First-principles data

When a neutral In vacancy in InAl3N4 (space group P3m1) (32-atom cell, from the pure elements) is calculated with GGA-PBE, the formation energy is 5.0 eV. We ran r²SCAN on a neutral Co vacancy in CrCo3Si4 (space group R3) (32-atom cell, from the pure elements) (remark: doubtful: it includes the strain energy of another functional's geometry) and found that its formation energy is 1.2 eV. When the Vac_O^{0} defect (site 3 of 6) in MgO6Zn5 (space group P3m1, no. 156) (vs. pure elements, 36 atoms/cell) is calculated with SevenNet-0+D3(BJ) (machine-learned potential), the formation energy is 6.2 eV. When the Vac_O^{0} defect (site 2 of 2) in Ge2HfO8Zr (space group C2, no. 5) (vs. pure elements, 24 atoms/cell) is calculated with r²SCAN, the formation energy is 4.4 eV. We ran SevenNet-l3i5+D3(BJ) (machine-learned potential) on the Vac_Zr^{0} defect in Mg2O4Zr (space group Imma, no. 74) (vs. pure elements, 28 atoms/cell) and found that its formation energy is 15.1 eV. When a neutral O interstitial in stishovite (SiO2) (space group P42/mnm) (24-atom cell, Si-rich) is calculated with DFT-LDA (remark: doubtful: it includes the strain energy of another functional's geometry), the formation energy is 9.0 eV. We ran PET-OMAD-S (machine-learned potential) on the Vac_Ag^{0} defect (next to 10 Ag and 2 Li) in Ag2Li (space group P2/m, no. 10) (Li-rich limit, 24-atom supercell) and found that its formation energy is 0.9 eV. We ran PBE+D3(BJ) on the Ga_Se^{0} defect in ordered GaTe0.5Se0.5 (space group P-6m2, no. 187) (vs. pure elements, 32 atoms/cell) (remark: doubtful) and found that its formation energy is 2.4 eV. We ran MACE-MPA-0 (machine-learned potential) on the Vac_Te^{0} defect (next to 2 Pt and 1 Sn) in PtSnTe4 (space group P2/m, no. 10) (vs. pure elements, 24 atoms/cell) (remark: doubtful: it includes the strain energy of another functional's geometry) and found that its formation energy is 1.0 eV. We ran SevenNet-l3i5 (machine-learned potential) on the Vac_Si^{0} defect in Si2TaTi (space group Cmmm, no. 65) (vs. pure elements, 32 atoms/cell) (remark: doubtful: it relaxed to a cell whose proportions differ from the given one's by over 8%) and found that its formation energy is 0.5 eV. We ran LAK on the Vac_Si^{0} defect (site 7 of 7) in C3Si7 (space group Cm, no. 8) (Si-rich limit, 30-atom supercell) (remark: doubtful: it includes the strain energy of another functional's geometry) and found that its formation energy is -1.3 eV. We ran SevenNet-l3i5+D3(BJ) (machine-learned potential) on a neutral Zr vacancy (4-fold site) in Zr3GeO8 (space group I-42m) (24-atom cell, from the pure elements) and found that its formation energy is 16.8 eV. When the Vac_Hg^{0} defect (site 1 of 2) in Cd3Hg3Mg2Se8 (space group P222, no. 16) (vs. pure elements, 32 atoms/cell) is calculated with r²SCAN (remark: doubtful: it includes the strain energy of another functional's geometry), the formation energy is 2.9 eV. When the Hf_Fe^{0} defect in C15 Fe2Hf (space group Fd-3m, no. 227) (Fe-rich limit, 24-atom supercell) is calculated with GGA-PBE (remark: doubtful), the formation energy is 2.4 eV. When the Rh_Pt^{0} defect in Al2PtRh (space group P4/mmm, no. 123) ((001) biaxial strain ε = -2.25%, 32-atom cell, relative to the pure elements) is calculated with PET-OMat-S (machine-learned potential), the formation energy is -0.2 eV. When the Vac_Zn^{0} defect in ordered Mg0.5Zn0.5O (space group R-3m, no. 166) (vs. pure elements, 32 atoms/cell) is calculated with GGA-PBE, the formation energy is 4.6 eV. When the Vac_O^{0} defect (6-fold site) in Al2LaO6Y (space group R32, no. 155) (vs. pure elements, 40 atoms/cell) is calculated with GGA-PBEsol, the formation energy is 6.3 eV. We ran r2SCAN+rVV10 on the Vac_Sb^{0} defect (site 2 of 2) in GeS4Sb2 (space group R3m, no. 160) (vs. pure elements, 28 atoms/cell) and found that its formation energy is 0.5 eV. When the Vac_Zn^{0} defect in MnS2Zn (space group Cm, no. 8) (vs. pure elements, 32 atoms/cell) is calculated with AM05 (remark: doubtful: it includes the strain energy of another functional's geometry), the formation energy is 2.8 eV. We ran MACE-MPA-0 (machine-learned potential) on the Vac_Sn^{0} defect in ordered Si0.75Sn0.25 (space group P-4m2, no. 115) (in-plane strain: +1.6% biaxial, plane: (001), cell size: 32 atoms, μ_Si at the Si-rich limit) and found that its formation energy is 2.8 eV. We ran r²SCAN on the Vac_Cd^{0} defect in wurtzite cadmium(II) oxide (space group P63mc, no. 186) (O-rich limit, 36-atom supercell) and found that its formation energy is 3.1 eV. We ran WC on the Vac_Ge^{0} defect in ordered CoGe0.25Si0.75 (space group R3, no. 146) (vs. pure elements, 32 atoms/cell) (remark: doubtful: it includes the strain energy of another functional's geometry) and found that its formation energy is 1.8 eV. We ran SevenNet-l3i5 (machine-learned potential) on the Ca_Sb^{0} defect (site 1 of 3) in AgAuCa2Sb4 (space group P-4m2, no. 115) (vs. pure elements, 32 atoms/cell) (remark: doubtful: it relaxed to a cell whose proportions differ from the given one's by over 8%) and found that its formation energy is -0.5 eV. When the Fe_i^{0} defect in CdI2-type ferrous iodide (I-rich limit, 24-atom supercell) is calculated with r2SCAN+rVV10 (remark: doubtful: it includes the strain energy of another functional's geometry), the formation energy is 2.4 eV.